Simulation summary

PBEsol on HSE06 geometries gives interstitial Ta (Taᵢ) in Si (charge 0, spin 1/2, about C3v symmetry, nucleus: Si with 4 Si at 2.32 to 2.48 Å and 1 Ta at 2.46 Å, 2.46 Å from the atom with the most spin, mean of 3 alike) (remark: sensitive to the k-mesh; the isotropic part lacks core polarization) a Fermi-contact hyperfine coupling a for silicon-29 of -2.94 MHz and a ²⁹Si anisotropic hyperfine parameter b (with A∥ = a + 2b) of 0.33 MHz.